Task: estimate the HSE result for a neutral vacancy on the I sublattice (V_I) (site 2 of 3) in ordered K0.2Na0.8I (Immm) (vs. pure elements, 30 atoms/cell).
Answer: defect formation enthalpy ΔHf 3.8 eV

Q: What does BEEF-vdW give for Na2SSeSr (C2/m)?
A: The heat of formation is -1.5 eV/atom.

Task: estimate the PET-OMat-S (machine-learned potential) result for the (110) surface of Pt5PdCu4 (P4/mmm) (5.8 Å film).
Answer: surface energy σ 1.8 J/m2

Task: estimate the r²SCAN result for HfNiZn11 (P-1).
Answer: a 4.964 Å, lattice parameter b 6.536 Å and lattice constant c 6.586 Å

Task: estimate the HSE result for a neutral S vacancy (4-fold site) in Pb4S2SeTe (C2) (32-atom cell).
Answer: average nearest-neighbor outward relaxation at the defect site -0.134 Å and maximum host-atom displacement Δr_max 0.276 Å

Task: estimate the OFR2 result for Ag at the Pt position (Ag_Pt) in PtTi2 (I4/mmm) (site fraction 1/9).
Answer: electronic density of states near the Fermi level (within about 0.4 eV) 0.701 states/eV per atom

Q: What does HSE12 give for Au2Cu3InSn6(10-10) (P-3m1) (11.2 Å thick film)?
A: The electronic density of states near the Fermi level (within about 0.2 eV) is 0.296 states/eV per atom.

Q: What does BLYP give for ordered Hf0.5Ti0.5Zr2Ga2 (P4/m)?
A: The net magnetization is 0.0 μB per atom.

Task: estimate the GGA-PBEsol result for AuCaCuGe2(1 0 0) (I-4m2) (10.6 Å thick film).
Answer: electronic density of states near the Fermi level (within about 0.2 eV) 0.450 states/eV per atom

Q: What does LDA give for the (001) surface of Fe2Al (I41/amd) (22.3 Å film)?
A: The net magnetization is 1.3 μB per atom.

Q: What does GGA-PBEsol give for CoCuPt2 (R-3m) (remark: without LO-TO splitting)?
A: The highest optical phonon frequency at Γ is 252 1/cm.

Task: estimate the HSE result for NbNi(1 1 0) (P4/mmm) (9.6 Å thick film) (remark: doubtful: it includes the strain energy of another functional's geometry).
Answer: surface energy σ 2.4 J/m2